Computed values

| crystal | system | functional | mean linear thermal expansion from 300 K to 800 K in dynamics under a universal potential [10⁻⁶/K] |
|---|---|---|---|
| Ni3Sn-type InNi₃ | temperature: 800 | PET-OMat, by classical dynamics | 16.6 |